* CsSrI₃ [Cmcm]: HSE (remark: without LO-TO splitting) top zone-centre optical mode 127 cm-1
* BaAg₂SiSe₂Te₂ [C2]: r²SCAN+D3(BJ)-ATM atomic volume 28.7 Å³/atom